* clean Si(001)-(2×1) with the top three layers replaced by Ge, reaction AsH3(g) → AsH2* + H* (dissociative adsorption) at the two atoms of one dimer (bare Ge and bare Ge), lateral cell area of 2.36 nm²: transition-state theory on rev-vdW-DF2//r2SCAN+rVV10 (remark: r2SCAN+rVV10 missed its lab check on barriers) log10 of the surface reaction rate constant in s⁻¹, starting from the adsorbed state, at 800 °C 9.0, log10 of the surface reaction rate constant in s⁻¹, starting from the adsorbed state, at 1000 °C 9.5
* Si(100) (2×1) surface with two H per dimer, one on each dimer atom, reaction Si-H* + ZrCl4 → Si-ZrCl3* + HCl (ligand exchange on a hydrogen-ended surface), lateral cell area of 1.18 nm²: transition-state theory on r2SCAN+rVV10 (remark: not checked against measurements; the products lie above the transition state) log10 of the surface reaction rate constant in s⁻¹, starting from the adsorbed state, at 300 °C -0.9, log10 of the surface reaction rate constant in s⁻¹, starting from the adsorbed state, at 400 °C 1.3